Simulation summary

crystal, space group, case, theory, remark, result
Ga7P4As3, Cm, -, r²SCAN, -, calculated maximum bandgap in the neighbourhood of the Fermi energy 1.544 eV; calculated highest occupied to lowest unoccupied eigenvalue gap 1.544 eV
La2PbCl2, P-3m1, "neutral Cl vacancy defect, supercell size: 30 atoms", HSE06+D3(BJ), "doubtful: the moment doesn't fit the electron count, so bands are partly filled on this k-mesh", calculated maximum bandgap in the neighbourhood of the Fermi energy 0.432 eV; calculated highest occupied to lowest unoccupied eigenvalue gap 0.000 eV; net μ_spin per cell 0.500 μB; maximum spin magnetic moment on a single atom 0.029 μB
Bi2Si3O9, P63/m, "Au substituting for Si, 1 in 6", WC, -, calculated maximum bandgap in the neighbourhood of the Fermi energy 2.109 eV; calculated highest occupied to lowest unoccupied eigenvalue gap 0.223 eV
Ba3W2O9, R-3c, "Zn at the W position, substituted fraction x = 1/4", PBE0, "doubtful: the run may have ended in a false, metastable or unconverged electronic or spin state", calculated maximum bandgap in the neighbourhood of the Fermi energy 2.220 eV; calculated highest occupied to lowest unoccupied eigenvalue gap 0.000 eV
LiTl2GaF6, P-3m1, "neutral F vacancy defect, supercell size: 30 atoms", evGW@r2SCAN, -, calculated maximum bandgap in the neighbourhood of the Fermi energy 3.753 eV; calculated highest occupied to lowest unoccupied eigenvalue gap 3.497 eV
Ga2S2Te, I41md, "Se at the Te position, substituted fraction x = 1/6", HSEsol, -, calculated maximum bandgap in the neighbourhood of the Fermi energy 2.926 eV; calculated highest occupied to lowest unoccupied eigenvalue gap 2.926 eV
Mg2MnCl6, -, "neutral Mg-on-Cl antisite (next to 2 Mg and 1 Mn) in a sheet, 27-atom cell", vdW-DF, -, calculated maximum bandgap in the neighbourhood of the Fermi energy 1.350 eV; calculated highest occupied to lowest unoccupied eigenvalue gap 0.203 eV
ordered Ag3Ta0.5Nb0.5S4, P-4m2, "neutral Cu at an interstitial site, supercell size: 32 atoms", PBEsol, -, calculated maximum bandgap in the neighbourhood of the Fermi energy 1.251 eV; calculated highest occupied to lowest unoccupied eigenvalue gap 0.000 eV